Computed values

Formula & Symmetry & Case & Theory & Remark & Result \\
\hline
HF & Cmc21 & - & HSE06@PBE & - & computed lowest direct bandgap 10.27 eV \\
AlTlAs$_{2}$ & #123 & pressurized to 4.5 GPa & PBEsol & - & unit-cell edge length a 3.443 Å; c lattice constant 6.669 Å; density 8.006 g/cm3; nearest-neighbor distance averaged over all atoms 2.748 Å; shortest bond length from Al to its first coordination sphere 2.743 Å; longest center-to-vertex distance in the Al coordination polyhedron 2.743 Å \\
Mo$_{2}$YKO$_{6}$ & #123 & - & PBEsol & - & density 5.744 g/cm3; nearest-neighbor distance averaged over all atoms 2.106 Å; unit-cell edge length a 3.933 Å; c lattice constant 7.772 Å; ⟨d$_{NN}$⟩ (Mo site, 6-fold coordination) 1.966 Å \\
TlSe-type InGaSe2 & I4/mcm & -4.5% biaxial strain in the (100) plane & PBE & - & mean atomic volume 25.3 Å^3/atom \\
CuAuZr$_{2}$Hf$_{2}$ & #12 & -4.5% equibiaxial strain in (010) & PET-OMat-S (machine-learned potential) & - & E(ε) − E(0) 44.74 meV/atom; avg. in-plane stress (+ = tension) -7.657 GPa \\
rhombohedral CsGeCl3 & R3m & +1.5% biaxial strain in the (0001) plane & GW (G0W0 from LDA) & - & computed lowest direct bandgap 3.878 eV \\
ReMoV$_{2}$S$_{8}$ & - & ultrathin sheet, +4.5% in-plane uniaxial strain perpendicular to the shortest lattice vector & PBE & - & in-plane transverse strain -0.913 % \\
Cd3Ga2SnO8 & Cm & -2% biaxial strain in the (100) plane & PBE+D3(BJ) & doubtful & m$_{h}$* (harmonic average over directions) 2.727 m_0 \\
Mn$_{2}$CrTe$_{3}$ & #12 & - & PBE & - & N(E) within ~0.4 eV of E$_{F}$ 0.573 states/eV per atom; electron spin polarization in an energy window around E$_{F}$ -42.08 %; largest atomic spin magnetic moment 3.693 Bohr magnetons \\
Pb$_{12}$FeY$_{4}$ & #229 & - & PBE & - & unit-cell edge length a 9.928 Å \\
AlGa$_{2}$Sb$_{3}$ & #119 & - & vdW-DF-cx & - & Debye temperature Θ$_{D}$ from the average sound velocity 259.3 K \\
PtSe$_{2}$ & - & ultrathin sheet, +2.4% equibiaxial in-plane strain & PBEsol & - & VBM depth below vacuum 5.67 eV \\
ordered Al$_{0.5}$In$_{0.5}$As & #123 & - & LDA+SOC & - & computed bandgap 0.00 eV \\
Sn$_{2}$PbSrO$_{6}$ & #121 & uniaxially strained by -1% along [001] & MACE-MPA-0 (machine-learned potential) & - & mean atomic volume 13.8 Å^3/atom \\
Nb2SSe3 & - & sheet & r2SCAN & - & nearest-neighbor distance averaged over all atoms 2.529 Å; thickness excluding van der Waals radii 3.380 Å; unit-cell edge length a 3.448 Å; cell parameter along the b axis 5.978 Å; ⟨d$_{NN}$⟩ (Nb site, 6-fold coordination) 2.576 Å \\
Au$_{7}$Fe & #139 & - & PBEsol & - & magnetic moment per atom 0.00 μB/atom \\
ordered Al$_{0.5}$Ga$_{0.5}$N & #156 & -2% equibiaxial strain in (11$\bar{2}$0) & r2SCAN & - & softest optical mode frequency at q = 0 (negative if unstable) 189.2 1/cm \\
Al$_{2}$Ni$_{9}$Nb & #123 & +1.5% strain along [100], no Poisson relaxation & PW91 & doubtful & N(E) within ~0.4 eV of E$_{F}$ 0.505 states/eV per atom \\
Ta$_{2}$LaCaO$_{6}$ & #225 & - & PBE & - & softest optical mode frequency at q = 0 (negative if unstable) -147.4 1/cm \\
BiAuCs$_{2}$Br$_{6}$ & #123 & pressurized to 4 GPa & PBEsol & - & volume change -10.84 % \\
VZn3 & Pm-3m & -4.5% biaxial strain in the (001) plane & PBE & - & softest optical mode frequency at q = 0 (negative if unstable) 149.1 1/cm \\
V$_{6}$Na$_{3}$N$_{11}$ & #100 & +3.6% equibiaxial strain in (100) & r2SCAN & - & m$_{h}$* (harmonic average over directions) 1.816 m_0; E(ε) − E(0) 11.55 meV/atom; avg. in-plane stress (+ = tension) 3.773 GPa \\
ordered AlP$_{0.875}$Sb$_{0.125}$ & #8 & - & PET-OMat-S (machine-learned potential) & - & bulk elastic modulus 75 GPa \\
AlZr & #123 & - & MACE-MPA-0 (machine-learned potential) & - & mean atomic volume 19.3 Å^3/atom \\